Computed values

At the r²SCAN, from the Fermi surface level, GaAl2C (P-3m1) shows an average plasma frequency of 6.26 eV. According to r²SCAN, from the Fermi surface, In3 Li2 Sn3 (P-3m1) has an average plasma frequency of 2.97 eV. At the r²SCAN+rVV10, from the Fermi surface level, La1 S2 Te4 Y1 (Amm2) shows an average plasma frequency of 6.62 eV. At the r²SCAN, from the Fermi surface level, BaAcC4 (C2/m) shows an average plasma frequency of 3.51 eV. At the r²SCAN, from the Fermi surface level, V2GeC MAX phase shows an average plasma frequency of 4.21 eV. At the r²SCAN+rVV10, from the Fermi surface level, C15 TaCr2 shows an average plasma frequency of 4.18 eV. At the r²SCAN, from the Fermi surface level, Cs2ThNi6P6 (I4/mmm) shows an average plasma frequency of 4.03 eV. According to r²SCAN, from the Fermi surface, In2MoS2 (P63/mmc) has an average plasma frequency of 6.37 eV. At the r²SCAN+rVV10, from the Fermi surface level, In4 Se1 (I4/m) shows an average plasma frequency of 6.20 eV. At the r²SCAN, from the Fermi surface level, Ba3Ca4Ru (C2/m) shows an average plasma frequency of 1.34 eV. According to r²SCAN, from the Fermi surface, In3 O6 Sn1 (R-3) has an average plasma frequency of 3.58 eV. At the r²SCAN, from the Fermi surface level, Ag1 Cu6 Zn6 (I4/mmm) shows an average plasma frequency of 8.53 eV. According to r²SCAN+rVV10, from the Fermi surface, Ba1 K1 O12 Sc2 Sr2 W2 (P-4m2) has an average plasma frequency of 2.44 eV. According to r²SCAN, from the Fermi surface, Y4SbTe3 (P-3m1) has an average plasma frequency of 2.90 eV. According to r²SCAN, from the Fermi surface, Ta4CN3 (P-6m2) has an average plasma frequency of 3.91 eV. According to r²SCAN, from the Fermi surface, BaZnSi5 (Pnma) has an average plasma frequency of 1.44 eV. At the r²SCAN, from the Fermi surface level, Hf1 N4 Sc3 (P63/mmc) shows an average plasma frequency of 2.63 eV. At the PBEsol, from the Fermi surface level, Be2 Ru1 Si1 (P4/mmm) shows an average plasma frequency of 5.29 eV. At the r²SCAN+rVV10, from the Fermi surface level, Pb1 Te3 (P4/mmm) shows an average plasma frequency of 7.29 eV. At the r²SCAN, from the Fermi surface level, N2 Nb1 Ta1 (P-6) shows an average plasma frequency of 2.84 eV. At the r²SCAN, from the Fermi surface level, Ta2O3F3 (R-3m) shows an average plasma frequency of 3.51 eV. At the r²SCAN+rVV10, from the Fermi surface level, CsIn3F6 (Fm-3m) shows an average plasma frequency of 1.08 eV. At the r²SCAN+rVV10, from the Fermi surface level, Nb1 S4 Ti1 (P63/mmc) shows an average plasma frequency of 0.71 eV. At the r²SCAN, from the Fermi surface level, IrBe (Pm-3m) shows an average plasma frequency of 10.07 eV.